Calculated properties

When H abstraction from the hfac ligand, Ir(hfac)(CO)2* → Ir(CF3C(O)CC(CF3)O)(CO)2* + H*, on NH-covered Ir(111) (5.6 nm⁻²) (1.61 nm² cell, hfac: hexafluoroacetylacetonate) is calculated with rev-vdW-DF2 (remark: this method missed its lab check on clean surfaces' barriers; the layer has a lower arrangement that the search missed; the barrier may be too high, as the path starts above the reactants' lowest state; counts from the reactant's rearranged layer; the top may be too high, as its layer is in a higher form than the reactant's; the search may have missed a lower arrangement of the layer), the energy of the transition state relative to the gas-phase reactant is -0.78 eV and the energy of the transition state less that on the clean surface, both relative to the gas is 1.01 eV.